First-principles data

We ran rev-vdW-DF2 on gaseous CrO2F2 in the saturated vapor over solid CrO2F2 (structure: layered, space group: P21/c, formula units per primitive cell: 4) (remark: this method missed its lab check on differences between like compounds; melting and decomposition are ignored; the volume may be wrong, to judge by measurements; the crystal's bond lengths may be wrong, to judge by measurements; this functional's sublimation energies depend on the pseudopotentials) and found that its mole fraction at the temperature giving a vapor pressure of 1 Torr is 1. We ran harmonic transition-state theory on RPBE//rev-vdW-DF2 on CH* + O* → OH* + C* on the Ru(10-11) surface and found that its log10 of the forward rate coefficient in s⁻¹ per surface site at 200 °C, for unit coverages of the reactants is -5.6, its log10 of the forward rate coefficient in s⁻¹ per surface site at 300 °C, for unit coverages of the reactants is -2.3, its log10 of the forward rate coefficient in s⁻¹ per surface site at 400 °C, for unit coverages of the reactants is 0.1 and its base-10 logarithm of the per-site reverse rate constant in s⁻¹ at 300 °C and unit coverages is 2.5. When a T-phase (P42/nmc) ZrO2 (101) film with 5 layers of metal ions and vacuum on both sides (hkl in the 3.6 × 3.6 × 5.2 Å cell setting, 2×1 surface supercell, pristine surfaces) is calculated with r²SCAN+rVV10 (remark: not checked against measurements), the mean effective coordination number CN_eff for cation plane 1 from the top surface and its counterpart from the bottom surface is 6.0, the mean effective coordination number CN_eff for cation plane 2 from the top surface and its counterpart from the bottom surface is 6.9 and the mean effective coordination number CN_eff for cation plane 3 from the top surface and its counterpart from the bottom surface is 6.9. We ran optB88-vdW//rev-vdW-DF2 on the bond scission of adsorbed SiHF3 that gives SiF3* and H* on tungsten (110) (remark: the same calculation in rev-vdW-DF2 missed its lab check; it probably has a faster way to split; no saddle was found on the path) and found that its energy of the highest point on the proposed path relative to the adsorbed reactant is 0.05 eV and its barrier along the proposed path, relative to the gas-phase reactant is -0.23 eV. We ran scalar-relativistic LDA on a free pair of neutral strontium and niobium atoms (CM-frame energies, classical scattering off the repulsive wall of the lowest electronic state found) (remark: not checked against measurements) and found that its cross section for momentum transfer at an energy of 100 eV is 4.85 Å², its cross section for momentum transfer at an energy of 300 eV is 3.07 Å², its cross section for momentum transfer at an energy of 1000 eV is 1.65 Å² and its cross section for momentum transfer at an energy of 3000 eV is 0.855 Å². When MoOCl4 adsorbed on Cl-covered m-HfO2(-111) (terminal: 2.3 nm⁻², bridging: 6.9 nm⁻²) (cell footprint 1.31 nm², gas pressure set to 10 Pa) is calculated with transition-state theory on HSE06-D3(BJ)//r²SCAN+rVV10 (remark: not checked against measurements; includes the strain of a crowded layer), the log10(equilibrium coverage) of the molecularly adsorbed species at 250 °C, as a fraction of sites and with reactions neglected is -5.6. When a suspended 0.77 nm diameter [110]-oriented nanowire of TaP in I41md (14 atoms/cell, cell formula Ta7P7) is calculated with r2SCAN (remark: this method missed its lab check on elements' work functions; partly reconstructed from the ideal cut), the work function Φ is 4.45 eV. When Hf2S in P63/mmc (r2SCAN structure) is calculated with r²SCAN + SOC, the Fermi velocity averaged over the Fermi surface is 4.22 ×10⁵ m/s. When the gas-phase ion-pair formation e⁻ + EtSH → CH3CHSH⁺ + H⁻ + e⁻ (parent molecule: ethanethiol) is calculated with r²SCAN-D4//ωB97X-D3(BJ) (remark: not checked against measurements), the thermochemical threshold Eth(0 K) is 10.04 eV. When Si0.5Ge0.5(100)-(2×1), one H per dimer atom, with 1.6 H per nm² then replaced by Br (cell area 1.23 nm²) is calculated with r²SCAN+rVV10 (remark: one random arrangement of the alloy; this method missed its lab check on level shifts), the modification-induced vacuum level shift, measured against the potential deep inside the slab is 0.36 eV. We ran LDA on r²SCAN+rVV10 geometries on a T-phase (P42/nmc) Hf0.5Zr0.5O2 (100) film with 8 layers of metal ions and vacuum on both sides (hkl relative to a 3.6 Å × 3.6 Å × 5.2 Å cell, alternating Hf and Zr cation planes, each surface covered with 2 H2O per 37 Å² cell) (remark: not checked against measurements) and found that its E_rel w.r.t. monoclinic P21/c bulk and H2O(g) at 0 K is 89.7 meV per cation and its bulk energy difference ΔE, parent phase minus monoclinic (P21/c) phase is 84.5 meV per cation. When CH3CHCH2 adsorbed on Rh(111) precovered with 4.0 CH3C per nm² (1.01 nm² cell) is calculated with optB88-vdW//rev-vdW-DF2 (remark: the same calculation in rev-vdW-DF2 missed its lab check on clean surfaces), the E_ads (negative if bound) is -1.10 eV and the E_ads − E_ads(clean surface), positive if weaker is 0.16 eV. We ran r2SCAN on an interstitial Li atom (Li(i)) in alpha-quartz SiO2 in P3221 (remark: this charge state isn't settled) and found that its d_min(Li–O), q = 0 is 1.85 Å. We ran optB88-vdW//rev-vdW-DF2 on TiBr3* ⟶ TiBr2* + Br* at the Al-terminated (110) facet of γ-phase TiAl (remark: this method puts whole depositions too far uphill) and found that its reaction energy at infinite separation of the adsorbed species is 0.25 eV. When an O atom (bonded to H and C) of intact adsorbed CF3COOH on hydroxylated α-Al2O3(0001), with 15.3 bridging OH per nm² (coverage 0.73 per nm²) is calculated with r²SCAN on r²SCAN+rVV10 geometries (remark: partly dissociated, with a bond stretched by over 18%), the net Bader charge of the oxygen atom in the ground state is -1.24 e, the Bader charge of O with the core hole (hole charge included) is -0.70 e and the increase in the adsorbate's Bader electron population with the core hole (an overestimate of the charge transfer) is 0.13. When an O atom (bonded to 1 Ga and 2 Zn; 3.65 Å from the defect) at interstitial H (charge +1; as a hydroxyl; nearest metals In at 2.6 Å, Zn at 2.7 Å, In at 2.8 Å, Ga at 3.0 Å and In at 3.1 Å) in InGaZnO4 (amorphous, low density, 5.53 g/cm³) is calculated with HSE06 on r²SCAN geometries (remark: such values missed their lab check; a learned potential made the glass), the ¹⁷O quadrupolar coupling constant C_Q is 5.14 MHz. We ran PBE0-D3(BJ)//ωB97X-D3(BJ) on the gas-phase dissociative electron attachment e⁻ + HfCl(NMe2) → HfCl + NMe2⁻ (remark: not checked against measurements; the spin-orbit correction may lower a closed shell slightly too much) and found that its thermochemical threshold Eth(0 K) is 3.60 eV. When Ta2N in P-3m1 is calculated with r2SCAN (remark: not checked against measurements), the aa component of the squared intraband plasma frequency, (ħω_p,aa)² is 32.7 eV² and the squared Drude plasma frequency (ħω_p)² along c is 54.6 eV². We ran r²SCAN on PBEsol geometries on interstitial hydrogen atom at the 1/2⟨110⟩ edge dislocation in Cu in Fm-3m (dislocation with b = 1/2⟨110⟩ lying along ⟨112⟩ in the (111) slip plane, defect–image distance 8.7 Å along the line) (remark: this method missed its lab check) and found that its segregation energy to the dislocation, sign chosen so that positive means attraction is 0.13 eV. We ran PBE0-D3(BJ)//ωB97X-D3(BJ) on the gas-phase dissociative ionization e⁻ + AsH2(OSiMe3) → AsH(OSiMe3) + H⁺ + 2 e⁻ (remark: not checked against measurements) and found that its thermochemical threshold Eth(0 K) is 16.46 eV. When the reaction Al(CH3CH(CH2)CH3)(acac)* → Al(CH3CH(CH2)CH3)* + acac* on Al/Rh-terminated RhAl(110) (acac: acetylacetonate) is calculated with harmonic transition-state theory on optB88-vdW//rev-vdW-DF2 (remark: the same calculation in rev-vdW-DF2 missed its lab check on barriers; no saddle was found on the path), the log10 of the forward rate constant in s⁻¹ at 200 °C is -0.3, the log10 of the forward rate constant in s⁻¹ at 300 °C is 2.3, the log10 of the forward rate constant in s⁻¹ at 400 °C is 4.2 and the base-10 logarithm of the per-site reverse rate constant in s⁻¹ at 300 °C and unit coverages is 9.4. When the homogeneous gas reaction Al(CH3)3 + OH → Al(CH2)(CH3)2 + H2O (abstraction route) is calculated with transition-state theory with Eckart tunneling on ωB97M-V//ωB97X-D3(BJ) (remark: in ωB97M-V at 300 °C it's limited by collisions, so only an upper bound; overstated, as the saddle lies below the reactants; the pair may be trapped as a complex), the log10(k∞/cm³ molecule⁻¹ s⁻¹) at 100 °C is -9.2, the log10(k∞/cm³ molecule⁻¹ s⁻¹) at 200 °C is -9.2, the log10(k∞/cm³ molecule⁻¹ s⁻¹) at 300 °C is -9.1 and the log10(k∞/cm³ molecule⁻¹ s⁻¹) at 400 °C is -9.1. When O interstitial in amorphous In-Ga-Zn-O (In:Ga:Zn = 4:1:1) (at a site where it rests at charge 0 as a peroxide ion, with O bonded to In at 2.15 Å, In at 2.37 Å, and O bonded to In at 2.15 Å, In at 2.28 Å, In at 2.38 Å, Fermi level at the conduction band minimum, against ½O2) is calculated with HISS (remark: a learned potential made the glass; not checked against measurements, and a related check on crystals missed; one site in one model), the E_f (q = 0) is 0.75 eV and the E_f (q = -2) is -0.77 eV. When an O vacancy (charge 0; 0.1 Å into the amorphous In3GaZn2O8 from the interface; nearest its centre are In at 1.6 Å, Ga at 1.8 Å and Al at 2.1 Å) in a stack of amorphous Al2O3 film on amorphous In3GaZn2O8 is calculated with PBEsol on HSE06 geometries (remark: atoms' shifts narrowly missed their lab check; one small model of the interface; not converged with the cell's size), the initial-state In 3d XPS shift produced by the defect at a single atomic site 1.6 Å from its center is 0.34 eV, the initial-state Ga 2p XPS shift produced by the defect at a single atomic site 1.8 Å from its center is 0.57 eV, the initial-state Al 2p XPS shift produced by the defect at a single atomic site 2.1 Å from its center is 0.62 eV, the defect-induced O 1s BE shift without final-state effects (one atom 2.5 Å from the defect center, lower signed value of the 2 site types there) is 0.34 eV, the defect-induced initial-state O 1s binding-energy shift for one atom 2.5 Å from the defect center (higher-valued of 2 site types at that distance) is 0.72 eV and the initial-state O 1s XPS shift produced by the defect at a single atomic site 2.8 Å from its center is 0.04 eV. When monolayer MoS2 with an adsorbed Fe_2 cluster (most favorable stacked or standing-up configuration) is calculated with r²SCAN+rVV10, the shortest intracluster Fe–Fe distance is 2.19 Å, the d_min(S_surf) is 2.21 Å, the cluster charge by Bader (QTAIM) partitioning is 0.61 e, the total Hirshfeld spin moment of the cluster is 6.1 μ_B and the adhesion energy of the cluster to the support, without cluster relaxation energy (positive = attractive) is 2.14 eV. We ran r²SCAN+rVV10 on the reaction Si-C + H2O → Si-OH + H-C of one molecule with one Si-C bond in non-crystalline SiBCN with 8 atom % H (represented by Si28B24N54C8H10) (unreacted molecule beside one 1.93 Å bond chosen for a low-energy saddle point, where the attacked Si has 3 N and 1 C neighbours and the leaving C has 2 B and 2 Si, its other bonds lying at 95°, 112° and 129° to this one) (remark: the glass is a bond-switching model) and found that its interatomic distance from the attacked Si center to the leaving-group C is 2.02 Å, its separation between the Si under attack and the incoming molecule's O is 1.99 Å, its interatomic distance between the reacting molecule's O and the migrating H is 1.00 Å and its separation between the departing carbon and the hydrogen being transferred is 2.70 Å. When InCp adsorbed on hydroxylated wurtzite ZnO(10-10), with 3.0 terminal OH, 3.0 bridging OH and 3.0 H2O per nm² (associative (non-dissociative) adsorption at 0.75 nm⁻²) is calculated with HSE06-D3//r²SCAN+rVV10 (remark: not checked against measurements), the adsorption energy E_ads (negative = exothermic) is -0.54 eV. When gaseous Si(CF3)F (name: fluoro(trifluoromethyl)silicon) is calculated with ωB97X-D3(BJ), the ZPE is 0.442 eV, the lowest vibrational frequency in the harmonic approximation is 23 cm-1 and the highest vibrational frequency in the harmonic approximation is 1233 cm-1. When Ti(NH2)Br on N/Ti-terminated TiN(100) is calculated with r²SCAN+rVV10//rev-vdW-DF2 (remark: the same calculation in rev-vdW-DF2 missed its lab check), the formation energy ΔEf with respect to solid titanium and gaseous HBr, NH3 and H2 is -3.26 eV. When a surface Ga atom (bonded to O and 3 As; 1.4 Å below the surface's top heavy atom; one of 6 alike) of (110) surface of GaAs with one OH group bound to each outermost gallium atom and one hydrogen atom to each outermost arsenic atom is calculated with r²SCAN ΔSCF on r²SCAN+rVV10 geometries (remark: its lab check passed, but had no case like this; the surface is metastable, as it has a lower form; its calibration, in a metal, may not carry over), the Ga 2p3/2 BE (vs. E_vac, one-point calibration to experiment) is 1121.86 eV. We ran PBE0-D3(BJ)//ωB97X-D3(BJ) on the gas-phase ion-pair formation e⁻ + ZrH3 → ZrH2⁺ + H⁻ + e⁻ (remark: not checked against measurements) and found that its thermochemical threshold Eth(0 K) is 9.39 eV. When gaseous MoO2Cl(OMe)⁺ (doublet, cation of: chloro(methoxo)dioxomolybdenum) is calculated with ωB97X-D3(BJ), the shortest Mo–O bond length (central atom to ligand) is 1.646 Å, the center-to-ligand d_max(Mo–O) is 2.061 Å, the Mo-Cl internuclear distance is 2.204 Å, the Cl-Mo-O bond angle (min.) is 112 °, the widest angle at molybdenum between Mo–Cl and Mo–O bonds is 115 ° and the θ_min(O–Mo–O) is 105 °.